{"compound": "intermetallic La3Pb", "space_group": "Pm-3m, #221", "method": "GGA-PBEsol", "bulk modulus B0 [GPa]": 46}
{"compound": "Na4IrO4 (sodium iridium oxide)", "space_group": "I4/m, #87", "method": "revPBE", "maximum atom-resolved spin moment [μ_B]": 1.190}
{"compound": "Tm2Mn21B6 (thulium manganese boride)", "space_group": "Fm-3m, #225", "method": "GGA-PBE", "atomic volume [Å^3/atom]": 11}
{"compound": "intermetallic Ti4PdPt3Sn4", "space_group": "P-43m, #215", "system": "applied [110]–[001] shear of +2.25%", "method": "r²SCAN", "electron effective mass [m₀]": 1.27}
{"compound": "SnGe2Te3", "space_group": "P-3m1, #164", "system": "uniaxial strain ∥ [11-20]: +4.5%", "method": "GGA-PBEsol", "mean ε_trans [%]": -1.141}
{"compound": "ZnSn5O6 (zinc tin oxide)", "space_group": "P4mm, #99", "method": "vdW-DF-C09", "calculated band-gap energy [eV]": 0.4}
{"compound": "SnGe2O6", "space_group": "C2/c, #15", "system": "+1% biaxial strain parallel to (001), zero out-of-plane strain", "method": "PET-MAD-S 1.6 (machine-learned potential)", "lowest zone-center optical phonon frequency (negative if imaginary) [cm-1]": 73.65}
{"compound": "In5B2P4As3", "space_group": "R3m, #160", "method": "GFN1-xTB (tight binding)", "lowest zone-center optical phonon frequency (negative if imaginary) [cm-1]": -46.11}
{"compound": "Al3PAsSb", "space_group": "P3m1", "method": "DFT-LDA", "atomic volume [Å^3/atom]": 24}
{"compound": "ordered WS0.5Se1.5", "space_group": "P3m1, #156", "method": "DFT-LDA", "calculated smallest direct gap [eV]": 1.304}
{"compound": "SrC2N2Te2", "space_group": "C2/c, #15", "method": "GLLB-SC", "remark": "doubtful", "harmonic average of the effective mass of holes over crystal directions [m₀]": 1.386}
{"compound": "TaNbO5 (tantalum niobium oxide)", "space_group": "C2/m, #12", "method": "HSE06@PBE", "calculated smallest direct gap [eV]": 3.710}
{"compound": "ordered Hf0.125Ti0.875Si", "space_group": "Pm, #6", "system": "uniaxially strained by +1% along [010], zero transverse strain", "method": "r²SCAN", "mean density of states in a window of roughly ±0.4 eV centred on EF [states/eV per atom]": 0.365, "E_strained − E_unstrained [meV atom⁻¹]": 1.173, "tension-positive uniaxial stress [GPa]": 2.655}
{"compound": "SnPtS4 (tin platinum sulfide)", "space_group": "C2/m, #12", "method": "HSEsol", "calculated smallest direct gap [eV]": 2.015}
{"compound": "Pb2MgSSe2", "space_group": "Immm, #71", "system": "(010) biaxial strain, ε = +3%", "method": "MACE-MPA-0 (machine-learned potential)", "atomic volume [Å^3/atom]": 28}
{"compound": "GaVO4", "space_group": "P-421m", "method": "GGA-PBEsol", "lowest zone-center optical phonon frequency (negative if imaginary) [cm-1]": -190.7}